compound  symmetry  functional  result
HfP2  Pnma  DFT (r2SCAN)  states at the Fermi level per eV per atom of its element (Hf 5d) 0.14; states at the Fermi level per eV per atom of its element (P 3p) 0.075
orthorhombic Sn4ZnBa  No. 63  DFT (r2SCAN)  resistivity times mean free path along worst axis 69.9 ×10⁻¹⁶ Ω m²
monoclinic C13H16O3  No. 4  r2SCAN+rVV10  formation energy -0.2 eV/atom
monoclinic BiRuSb  No. 14  DFT (r2SCAN)  mean Bader basin volume (Ru) 19.0 Å³; mean Bader basin volume (Bi) 25.2 Å³; mean Bader basin volume (Sb) 24.1 Å³